Calculated properties

| formula | space group | functional | remark | result |
|---|---|---|---|---|
| K$_{2}$Hg$_{3}$Sn$_{2}$S$_{8}$ | Aea2, no. 41 | r2SCAN+rVV10 | - | stiffness coefficient c$_{11}$ 43.7 GPa; stiffness coefficient c$_{12}$ 16.2 GPa; stiffness coefficient c$_{13}$ 12.1 GPa; stiffness coefficient c$_{22}$ 38.3 GPa; stiffness coefficient c$_{23}$ 15.9 GPa; stiffness coefficient c$_{33}$ 26.2 GPa |
| V$_{7}$Zn | R-3m, no. 166 | DFT (r2SCAN) | - | stiffness coefficient c$_{11}$ 226 GPa; stiffness coefficient c$_{12}$ 94.9 GPa; stiffness coefficient c$_{13}$ 103 GPa; stiffness coefficient c$_{33}$ 170 GPa; stiffness coefficient c$_{44}$ 51.7 GPa; stiffness coefficient c$_{14}$ 0.9 GPa |
| Cs$_{2}$Nb$_{3}$O$_{5}$Cl$_{7}$ | C2/c, no. 15 | r2SCAN+rVV10 | - | stiffness coefficient c$_{11}$ 37.3 GPa; stiffness coefficient c$_{12}$ 17.0 GPa; stiffness coefficient c$_{13}$ 15.4 GPa; stiffness coefficient c$_{22}$ 106 GPa; stiffness coefficient c$_{23}$ 43.0 GPa; stiffness coefficient c$_{33}$ 79.5 GPa |
| Sr4Ca3Pt2 | C2/m | DFT (r2SCAN) | - | stiffness coefficient c$_{44}$ 6.8 GPa; stiffness coefficient c$_{55}$ 6.2 GPa; stiffness coefficient c$_{66}$ 16.9 GPa; stiffness coefficient c$_{15}$ -1.4 GPa; stiffness coefficient c$_{25}$ 0.6 GPa; stiffness coefficient c$_{35}$ 2.3 GPa |
| SrCaVF$_{6}$ | P-31c, no. 163 | r2SCAN+U | - | stiffness coefficient c$_{11}$ 99.2 GPa; stiffness coefficient c$_{12}$ 57.9 GPa; stiffness coefficient c$_{13}$ 55.0 GPa; stiffness coefficient c$_{33}$ 62.1 GPa; stiffness coefficient c$_{44}$ 36.9 GPa; stiffness coefficient c$_{15}$ 5.1 GPa |
| Eu$_{2}$SnS$_{4}$ | Pbam, no. 55 | r2SCAN+rVV10 | - | stiffness coefficient c$_{11}$ 121 GPa; stiffness coefficient c$_{12}$ 43.2 GPa; stiffness coefficient c$_{13}$ 41.5 GPa; stiffness coefficient c$_{22}$ 91.7 GPa; stiffness coefficient c$_{23}$ 45.7 GPa; stiffness coefficient c$_{33}$ 101 GPa |
| ZnGa5Al6 | C2/m | DFT (r2SCAN) | - | stiffness coefficient c$_{46}$ 2.5 GPa |
| Mg$_{3}$Nb$_{2}$O$_{8}$ | C2/m, no. 12 | DFT (r2SCAN) | - | stiffness coefficient c$_{11}$ 230 GPa; stiffness coefficient c$_{12}$ 92.5 GPa; stiffness coefficient c$_{13}$ 92.1 GPa; stiffness coefficient c$_{22}$ 204 GPa; stiffness coefficient c$_{23}$ 55.6 GPa; stiffness coefficient c$_{33}$ 169 GPa |
| Li$_{2}$O$_{2}$ (lithium peroxide) | P4$_{2}$/mnm, no. 136 | DFT (r2SCAN) | elastically unstable | stiffness coefficient c$_{11}$ 49.6 GPa; stiffness coefficient c$_{12}$ 53.1 GPa; stiffness coefficient c$_{13}$ 56.2 GPa; stiffness coefficient c$_{33}$ 146 GPa; stiffness coefficient c$_{44}$ 37.7 GPa; stiffness coefficient c$_{66}$ 61.4 GPa |
| BaAgFeF7 | Cc | r2SCAN+U | - | stiffness coefficient c$_{44}$ 27.6 GPa; stiffness coefficient c$_{55}$ 16.2 GPa; stiffness coefficient c$_{66}$ 23.5 GPa; stiffness coefficient c$_{15}$ 6.8 GPa; stiffness coefficient c$_{25}$ 7.6 GPa; stiffness coefficient c$_{35}$ 1.2 GPa |
| Sr$_{3}$OsO$_{6}$ | P-1, no. 2 | DFT (r2SCAN) | - | stiffness coefficient c$_{24}$ -9.9 GPa; stiffness coefficient c$_{25}$ -3.9 GPa; stiffness coefficient c$_{26}$ 22.5 GPa; stiffness coefficient c$_{34}$ -0.2 GPa; stiffness coefficient c$_{35}$ 32.7 GPa; stiffness coefficient c$_{36}$ 3.4 GPa |
| CaMoO3 | C2/c | r2SCAN+U | - | stiffness coefficient c$_{11}$ 256 GPa; stiffness coefficient c$_{12}$ 112 GPa; stiffness coefficient c$_{13}$ 156 GPa; stiffness coefficient c$_{22}$ 266 GPa; stiffness coefficient c$_{23}$ 126 GPa; stiffness coefficient c$_{33}$ 271 GPa |